{"compound": "RuO2", "space_group": "P42/mnm", "system": "(110) surface, 15.8 Å film", "method": "MACE-MPA-0 (machine-learned potential)", "surface energy γ [J/m²]": 1.09}
{"compound": "BaCoO2", "space_group": "#152", "system": "(10-10) surface, 11.5 Å slab", "method": "HSE06", "surface energy γ [J/m²]": 0.73}
{"compound": "Mg2CdTe3", "space_group": "#9", "system": "(010) surface, 6.8 Å slab", "method": "PET-OMat-S (machine-learned potential)", "surface energy γ [J/m²]": 0.27}
{"compound": "Zr2Al3", "space_group": "#83", "system": "(110) surface, 4.7 Å slab", "method": "PET-OMAD-S (machine-learned potential)", "surface energy γ [J/m²]": 2.07}
{"compound": "TbCuGe", "space_group": "#186", "system": "(11-20) surface, 4.2 Å slab", "method": "SevenNet-0 (machine-learned potential)", "remark": "doubtful", "surface energy γ [J/m²]": 1.40}
{"compound": "HfAu2Al", "space_group": "#194", "system": "(10-10) surface, 7.6 Å slab", "method": "r2SCAN", "surface energy γ [J/m²]": 1.72}
{"compound": "Pd6Al5", "space_group": "Immm", "system": "(001) surface, 6.4 Å film", "method": "r2SCAN+rVV10+SOC", "remark": "doubtful: it includes the strain energy of another functional's geometry", "surface energy γ [J/m²]": 1.58}
{"compound": "La2Sc2Bi2P", "space_group": "#139", "system": "(100) surface, 9.7 Å slab", "method": "HSE06", "remark": "doubtful: it includes the strain energy of another functional's geometry", "surface energy γ [J/m²]": 0.78}
{"compound": "Pd8Au", "space_group": "#139", "system": "(100) surface, 12.4 Å slab", "method": "HSEsol", "remark": "doubtful: it includes the strain energy of another functional's geometry", "surface energy γ [J/m²]": 1.81}
{"compound": "Mn2CoSn", "space_group": "F-43m", "system": "(110) surface, 6.3 Å film", "method": "HSE06", "remark": "doubtful: it includes the strain energy of another functional's geometry", "surface energy γ [J/m²]": 0.64}
{"compound": "Sc2GeN", "space_group": "#194", "system": "(11-20) surface, 8.0 Å slab", "method": "PET-OMat-S (machine-learned potential)", "surface energy γ [J/m²]": 1.27}
{"compound": "Au3Ge2", "space_group": "P-1", "system": "(010) surface, 15.8 Å film", "method": "LDA", "remark": "doubtful: it includes the strain energy of another functional's geometry", "surface energy γ [J/m²]": 0.99}
{"compound": "Hf4C3", "space_group": "R-3m", "system": "(10-11) surface, 8.5 Å film", "method": "MACE-MPA-0 (machine-learned potential)", "surface energy γ [J/m²]": 2.93}
{"compound": "Zr2Co2Sn", "space_group": "#65", "system": "(100) surface, 7.7 Å slab", "method": "HSE06", "remark": "doubtful: it includes the strain energy of another functional's geometry", "surface energy γ [J/m²]": 1.89}
{"compound": "Ag2Cu7", "space_group": "#12", "system": "(100) surface, 20.8 Å slab", "method": "r2SCAN", "surface energy γ [J/m²]": 1.41}
{"compound": "La3Ti2N6", "space_group": "#139", "system": "(101) surface, 11.6 Å slab", "method": "PBEsol", "surface energy γ [J/m²]": 1.26}